rhombohedral MgCdTe2 (space group R3m) (under biaxial strain of -0.75% in the (0001) plane) was studied in GLLB-SC, where its mean electron effective mass equals 0.14 m_e.
Within rev-vdW-DF2, trigonal Ca3SnI8 (space group P3m1) (biaxially strained by +1% in the (0001) plane, cell otherwise fixed) is found to have a mean electron effective mass of 0.41 m_e.
Within GLLB-SC, tetragonal Ba3HfTi2O9 (space group P4/mmm) (external pressure of 15 GPa) is found to have a mean electron effective mass of 0.79 m_e.
Within PBEsol, PbB2SiO6 (space group R-3) (on the lattice of PbB2GeO6) is found to have a mean electron effective mass of 1.44 m_e.
trigonal AgCuCl2 (space group P3m1) (under biaxial strain of +3.6% in the (0001) plane) was studied in GFN1-xTB (tight binding), where its mean electron effective mass equals 0.70 m_e.
tetragonal lead metastannate (space group P4mm) was studied in rev-vdW-DF2, where its mean electron effective mass equals 0.26 m_e.
monoclinic Mg2CdIn2SiO8 (space group Cm) was studied in rSCAN, where its mean electron effective mass equals 0.30 m_e.
GaScO3 (space group R3m) was studied in PBEsol, where its mean electron effective mass equals 0.28 m_e.